DFT results

| compound | symmetry | theory | result |
|---|---|---|---|
| LiScP₂O₇ | P2₁ | r²SCAN | r2SCAN-calculated ε_inf 2.67 |
| Na₂H(OH) | R3m | r²SCAN | crystal density 1.46 g/cm³; decomposition energy (negative if stable) 69 meV/atom |
| La₂NiGe | Amm2 | r²SCAN | E_f -0.6 eV/atom |
| ZrTl | P4/mmm | r²SCAN | line resistivity at 8 nm linewidth and 300 K (square cross-section, r2SCAN) 18.4 micro-ohm cm |